Calculated properties

Within r2SCAN+rVV10, monoclinic (P21/c) HfO2 with Er on 6.25% of the cation sites and compensating vacancies on 1.56% of the O sites (clamped to the polar phase's (001) plane at +2% biaxial strain, in its own lowest orientation, one quasi-random Hf30Er2O63 cell) is found to have an effective coordination of Er atoms of 6.7.
Within r2SCAN+rVV10, erbium-doped ZrO2, antipolar orthorhombic phase (Pbca), 6.25% of cation sites doped, 1.56% of oxygen sites vacant as compensation (Zr30Er2O63 SQS supercell, one configuration, matched to the polar phase's (001) plane at -2% biaxial strain, own lowest-energy orientation) is found to have an effective coordination of Er atoms of 6.4, an average length of bonds to Er of 2.249 Å, an effective coordination of Zr atoms of 6.7, an average length of bonds to Zr of 2.146 Å, an effective coordination of O atoms of 3.4 and an average length of bonds to O of 2.149 Å.